DFT results

* boron nitride in F-43m, Na(i), defect charge of +1: hybrid DFT (HSE06) distance between Na and its 4 nearest B neighbours 1.77 Å, Na–B stretching force constant for the 4 nearest B neighbors 18.2 eV/Å², distance between Na and its 6 nearest N neighbours 1.90 Å, Na–N stretching force constant for the 6 nearest N neighbors 15.5 eV/Å²